Simulation summary

Within r2SCAN ΔSCF on r2SCAN+rVV10 geometries, an F atom (in FN; bonded to N) of reacted NF3 (split into FN (on Si) and 2 × F (on Si)) on H-terminated Si(100)-(2×1) (one H per dimer atom) (adsorption density 0.85 nm⁻²) (remark: not checked against measurements; other products may be lower) is found to have an initial-state component of the F 1s binding energy shift with respect to F bound to N in gaseous NF₃ of -1.53 eV.
Within r2SCAN ΔSCF, a Ga atom (neighbours O at 1.91, 1.93, 2.05, 2.10 and 2.12 Å; H at 1.76 Å; nearest metal Ga at 2.99 Å; 1.76 Å from the defect) at an O vacancy holding one H (charge -1; as H on metal; the missing O was bonded to 2 In and 1 Ga; nearest metals Zn at 1.5 Å, In at 1.9 Å, Zn at 2.1 Å, Zn at 2.6 Å and Ga at 3.0 Å) in amorphous InGaZnO4 (cooled at 270 K/ps) (remark: not checked against measurements; a learned potential made the glass; metals trap two of the electrons, and in HSE06 such forms are almost never as stable as charge +1; includes a lasting rearrangement of the glass; without the cell's charged background, about 0.2 eV higher per unit of positive charge) is found to have a ΔBE(Ga 2p) relative to the Ga mean in the defect-free film of 0.01 eV.
P at the Σ7 (0001) twist grain boundary in hcp Ru (substitutional at the most open Ru site, one solute per 1.33 nm²) was studied in DFT-r2SCAN (remark: this method missed its lab check), where its segregation energy relative to a substitutional site in bulk Ru (negative = favorable segregation) equals -1.13 eV.
Within RPBE on r2SCAN+rVV10 geometries, Na adatom on freestanding O-doped divacancy graphene with 4 O atoms substituted at the vacancy edge (remark: the same calculation in r2SCAN+rVV10 missed its lab check) is found to have a binding energy at the global-minimum site with respect to the free atom, positive if bound of 1.11 eV, a ΔE_TS for atom permeation, referenced to the gas-phase atom of -0.01 eV, an energy at the most stable site relative to an adatom on the pristine sheet of -0.67 eV and a ΔE_TS for passing through the sheet (ref. adatom on pristine sheet) of 0.43 eV.
Within HSE06 ΔSCF on r2SCAN geometries, an O atom (neighbours Zn at 1.97 Å (which has 4 O), Zn at 1.98 Å (4 O), Zn at 2.00 Å (4 O), Zn at 2.02 Å (4 O)) in amorphous In-Zn oxide (In:Zn = 1:2) (defect-free, quenched sample 1) (remark: not checked against measurements; a learned potential made the glass) is found to have a ΔBE(O 1s) relative to the O mean in the defect-free film of 0.49 eV.
Within ωB97M-V//ωB97X-D3(BJ), the gas-phase dissociative electron attachment e⁻ + ZrF4(PMe3) → ZrF3(PMe3) + F⁻ (remark: not checked against measurements) is found to have a thermochemical threshold at 0 K of 3.35 eV.
the gas-phase dissociative ionization e⁻ + InMe2(OiPr) → InMe(OiPr)⁺ + CH3 + 2 e⁻ was studied in r2SCAN-D4//ωB97X-D3(BJ) (remark: not checked against measurements), where its thermochemical threshold at 0 K equals 8.74 eV.
Within PBEsol on rescaled r2SCAN geometries, the F interstitial in Al in Fm3̄m (F₂ partial pressure of 1 bar, provided no compound precipitates) (remark: not checked against measurements; beyond the dilute limit, so only a formal value) is found to have a common logarithm of the equilibrium F-to-host atom ratio in solid solution at 100 °C of 24.8, a common logarithm of the equilibrium F-to-host atom ratio in solid solution at 400 °C of 12.2 and a common logarithm of the equilibrium F-to-host atom ratio in solid solution at 800 °C of 6.4.
Sc_Al–O_N pair at the 180° (213̄0) domain wall in wurtzite AlN (IDB*-type boundary kinked every 2½ cells, advancing by displacement of its kinks, defect in the +1 charge state occupying (0.333, 0.667, 0) and (0.667, 0.333, 0) of the non-polar parent structure's cell, 82 Å² of wall per defect) was studied in r2SCAN+rVV10, where its minimum O bond length in the lower-energy domain equals 1.91 Å and its O Bader charge in the more stable domain equals -1.72 e.
The reaction SiH4(g) → SiH3* + H* (dissociative adsorption; SiH3 goes to the C atom and H to the Si atom) at an atom of a step's edge and a top atom bonded to it (bare C and bare Si) on bilayer-stepped 4H-SiC(0001), otherwise H-saturated (lateral cell area of 2.62 nm²) was studied in rev-vdW-DF2//r2SCAN+rVV10 (remark: not checked against measurements), where its pre-reaction adsorption energy, negative when bound equals -0.42 eV and its energy change on going from the separated reactants to the product equals -2.49 eV.
gas-phase ligand exchange between SiH₂Cl₂ and AlCl₃ to form SiHCl₃ and AlHCl₂ was studied in transition-state theory with Eckart tunneling on r2SCAN-D4//ωB97X-D3(BJ) (remark: not checked against measurements), where its log10 rate constant (cm3 molecule-1 s-1, 100 °C, high-P limit) equals -23.4, its log10 rate constant (cm3 molecule-1 s-1, 200 °C, high-P limit) equals -21.7, its log10 rate constant (cm3 molecule-1 s-1, 300 °C, high-P limit) equals -20.5 and its log10 rate constant (cm3 molecule-1 s-1, 400 °C, high-P limit) equals -19.6.
WOF₂ on tetragonal WSi₂(112) with Si termination was studied in r2SCAN+rVV10//rev-vdW-DF2 (remark: the same calculation in rev-vdW-DF2 missed its lab check on binding energies; some starts fell apart, so it may be short-lived), where its harmonic Gibbs free energy of adsorption at 10 Pa and 200 °C equals -2.46 eV, its harmonic Gibbs free energy of adsorption at 10 Pa and 300 °C equals -2.17 eV and its harmonic Gibbs free energy of adsorption at 10 Pa and 400 °C equals -1.89 eV.